Calculated properties

With r²SCAN, we obtain for defect complex V_O + 2 F near the heterointerface of an amorphous Al2O3 film on amorphous InGaZnO4 (1.5 Å into the amorphous InGaZnO4 from interface 1) (remark: one site in one model; a nearby site is lower; a lower state of another sort isn't counted; a lower structure may be missing; includes a wider rearrangement of the stack; not checked against measurements) a binding energy (positive if bound) relative to 2 separate atoms of interstitial F 6.3 Å into the amorphous InGaZnO4 (Fermi level at the CBM of amorphous InGaZnO4) of 2.23 eV.